Simulation summary

At the PET-OMat-S (machine-learned potential) level, Sc<sub>3</sub>TiN<sub>4</sub> (space group Pm-3m, #221) shows an incompressibility of 204 GPa.

According to GGA-PBEsol, ordered In<sub>0.75</sub>Ga<sub>0.25</sub>P<sub>0.5</sub>Sb<sub>0.5</sub> (space group R3m, #160) has an incompressibility of 55 GPa.

At the GGA-PBEsol level, cubic double perovskite Ba<sub>2</sub>ScTaO<sub>6</sub> shows an incompressibility of 163 GPa.

At the PET-OMat-S (machine-learned potential) level, CaMg5Zn2 (space group Immm) (remark: doubtful: it relaxed to a cell whose proportions differ from the given one's by over 8%) shows an incompressibility of 34 GPa.

According to MACE-MPA-0 (machine-learned potential), MgPd<sub>2</sub>Cu (space group Fm-3m, #225) has an incompressibility of 116 GPa.

At the r²SCAN level, Ca<sub>6</sub>Cu<sub>2</sub>PdAu<sub>3</sub> (space group Cmmm, #65) shows an incompressibility of 51 GPa.

At the rVV10 level, CrAsS4 (space group C2/m) shows an incompressibility of 35 GPa.

At the PET-OMat-S (machine-learned potential) level, Au12Ge (space group Im-3) shows an incompressibility of 122 GPa.

At the PET-OMAD-S (machine-learned potential) level, Y2VIrRh2 (space group C2/m) shows an incompressibility of 155 GPa.

At the MACE-MPA-0 (machine-learned potential) level, ZrFeGa (space group P-62m, #189) shows an incompressibility of 122 GPa.

At the MACE-MPA-0 (machine-learned potential) level, Nb<sub>8</sub>NiPt<sub>3</sub> (space group I4mm, #107) shows an incompressibility of 204 GPa.

At the PBEsol+D3 level, BaSrMgS<sub>2</sub>I<sub>2</sub> (space group I4mm, #107) shows an incompressibility of 44 GPa.

According to r²SCAN, Hf2IrRhAs2 (space group P-4m2) has an incompressibility of 173 GPa.

According to r²SCAN, Hf<sub>6</sub>GaBi<sub>2</sub> (space group P-62m, #189) has an incompressibility of 115 GPa.

According to HSE, Ta4AuC3 (space group P63/mmc) has an incompressibility of 274 GPa.

According to MACE-MPA-0 (machine-learned potential), CoPtNi<sub>3</sub> (space group I4mm, #107) has an incompressibility of 215 GPa.